DFT (r2SCAN) predicts that Al$_{2}$Ga$_{2}$Zn$_{3}$ (P$\bar{1}$) has an electrons per atom (filled shells, Zn 3d) of 9.9, a band centre from the Fermi level (filled shells, Zn 3d) of -7.90 eV, an electrons per atom (filled shells, Ga 4s) of 1.3, a band centre from the Fermi level (filled shells, Ga 4s) of -6.29 eV, an electrons per atom (filled shells, Ga 4p) of 2.5 and a band centre from the Fermi level (filled shells, Ga 4p) of -3.86 eV.
DFT (r2SCAN) predicts that CaPd2Au (P4/mmm) has a states at Fermi level with spin-orbit coupling of 0.30 per eV per atom.
r²SCAN+rVV10 gives Bi$_{3}$SnY$_{8}$Te$_{4}$ (R$\bar{3}$m) a band centre from the Fermi level (filled shells, Te 5p) of -4.43 eV.
r²SCAN+U gives MnSbO2(PO4) (Pbcn) an electrons per atom (filled shells, Mn 3d) of 5.1, a band centre from the valence band top (filled shells, Mn 3d) of -2.09 eV, an electrons per atom (filled shells, Sb 5s) of 0.7, a band centre from the valence band top (filled shells, Sb 5s) of -9.37 eV, an electrons per atom (filled shells, Sb 5p) of 1.1 and a band centre from the valence band top (filled shells, Sb 5p) of -6.06 eV.
DFT (r2SCAN) predicts that AgHgC$_{2}$O$_{6}$ (C2/c) has a calculated least direct gap of 0.33 eV and a calculated band gap with spin-orbit coupling of 0.30 eV.
DFT (r2SCAN) gives Ga$_{2}$NiY$_{2}$ (C2/m) a formation energy of -0.7 eV per atom.
r²SCAN+rVV10 predicts that Gd$_{2}$GeCl$_{2}$ (P$\bar{3}$m1) has an electrons per atom (filled shells, Ge 4p) of 3.2, a band centre from the valence band top (filled shells, Ge 4p) of -1.21 eV, an electrons per atom (filled shells, Cl 3p) of 5.4 and a band centre from the valence band top (filled shells, Cl 3p) of -5.07 eV.
DFT (r2SCAN) predicts that beta-MoO3 (P21/c) has an elastic constant (C46) of 8.7 GPa.